{"formula": "orthorhombic B3Si", "sg": "Imma, No. 74", "xc": "AM05", "remark": "doubtful: it includes the strain energy of another functional's geometry", "E_f [eV per atom]": -0.04}
{"formula": "wurtzite-stannite Cu2CdSiS4", "xc": "r2SCAN", "E_f [eV per atom]": -0.65}
{"formula": "tetragonal RbSn2Cl5", "sg": "I4/mcm, No. 140", "xc": "PBEsol", "E_f [eV per atom]": -1.33}
{"formula": "rhombohedral Mn2AuN", "sg": "R-3m, No. 166", "xc": "HSE06", "remark": "doubtful: it includes the strain energy of another functional's geometry", "E_f [eV per atom]": 0.12}
{"formula": "Ag2InGaGeO6", "sg": "C2", "xc": "MACE-MPA-0 (machine-learned potential)", "E_f [eV per atom]": -1.37}
{"formula": "monoclinic BeCd3SeTe3", "sg": "Cm, No. 8", "xc": "r2SCAN", "E_f [eV per atom]": -0.54}
{"formula": "trigonal NbMoN", "sg": "P3m1, No. 156", "xc": "MACE-MPA-0 (machine-learned potential)", "E_f [eV per atom]": -0.50}
{"formula": "monoclinic PdPt7Te12", "sg": "Pm, No. 6", "xc": "PET-OMat-S (machine-learned potential)", "E_f [eV per atom]": -0.39}
{"formula": "Rb2KTa3O9", "sg": "P3m1", "xc": "AM05", "E_f [eV per atom]": -2.71}
{"formula": "YScTi2V2Ir4", "sg": "C222", "xc": "vdW-DF3-opt2", "E_f [eV per atom]": -0.64}
{"formula": "trigonal SrRh2O6", "sg": "P-31m, No. 162", "xc": "rev-vdW-DF2", "remark": "doubtful: it includes the strain energy of another functional's geometry", "E_f [eV per atom]": -1.38}
{"formula": "monoclinic In3GaTeS3", "sg": "Pm, No. 6", "xc": "MACE-MPA-0+D3(BJ) (machine-learned potential)", "remark": "doubtful: it relaxed to a cell whose proportions differ from the given one's by over 8%", "E_f [eV per atom]": -0.48}
{"formula": "Fe3PdNi6", "sg": "P21/m", "xc": "PET-OMat-S (machine-learned potential)", "E_f [eV per atom]": -0.03}
{"formula": "monoclinic Ag8Cu", "sg": "C2/m, No. 12", "xc": "PBEsol", "E_f [eV per atom]": 0.03}
{"formula": "tetragonal CuAsO4", "sg": "I41md, No. 109", "xc": "LDA", "remark": "doubtful: it includes the strain energy of another functional's geometry", "E_f [eV per atom]": -1.09}
{"formula": "trigonal Ti9Zn3CN2", "sg": "P-3m1, No. 164", "xc": "PET-MAD-S 1.6 (machine-learned potential)", "E_f [eV per atom]": -0.82}
{"formula": "orthorhombic MgY3Pd2CuAl2", "sg": "Amm2, No. 38", "xc": "PET-MAD-S 1.6 (machine-learned potential)", "E_f [eV per atom]": -0.71}
{"formula": "monoclinic Zr4Ir4SiGe3", "sg": "Pm, No. 6", "xc": "r2SCAN", "E_f [eV per atom]": -1.03}
{"formula": "monoclinic Ag2HgSiS3Se", "sg": "Cm, No. 8", "xc": "WC", "remark": "doubtful: it includes the strain energy of another functional's geometry", "E_f [eV per atom]": -0.32}
{"formula": "monoclinic TaW2", "sg": "C2/m, No. 12", "xc": "N12", "remark": "doubtful: it includes the strain energy of another functional's geometry", "E_f [eV per atom]": -0.09}
{"formula": "tetragonal SrRuP", "sg": "P4/nmm, No. 129", "xc": "PBEsol", "E_f [eV per atom]": -0.88}
{"formula": "monoclinic Fe8CoRhPt2", "sg": "C2/m, No. 12", "xc": "PBEsol", "E_f [eV per atom]": -0.03}
{"formula": "NiC2N2Se2", "sg": "C2/m", "xc": "rev-vdW-DF2", "E_f [eV per atom]": 0.31}
{"formula": "monoclinic LaScTa2O8", "sg": "P2, No. 3", "xc": "MS1", "E_f [eV per atom]": -3.29}